Calculated properties

With DFT-r2SCAN, we obtain for LaMg2Sn2 [I4/mmm] a permittivity at 633 nm (ε1) of -0.12 and a permittivity at 633 nm (ε2) of 18. With r²SCAN+rVV10, we obtain for HgAs2 [C2/m] a permittivity at 633 nm (ε1) of 14 and a permittivity at 633 nm (ε2) of 11.